DFT results

| Crystal | System | Theory | Remark | Spacing of the (q/q−1) and (q+1/q) charge transition levels, U_eff = ε(q/q−1) − ε(q+1/q), at q = +1 [eV] |
|---|---|---|---|---|
| C at an interstitial site near the interface between (11-20)-oriented 4H-SiC and its SiO2 overlayer | in amorphous SiO2, 2.5 Å from interface 2, coordinated by 2 O and 1 Si in charge state +2 and by 2 O and 1 Si in charge state -2 | HSE | one site in one model; includes a wider rearrangement of the stack; its rebonding leaves an atom further out short of a bond; the defect moves or rebonds away from this site; not converged with the cell's size; this method missed its lab check | 1.18 |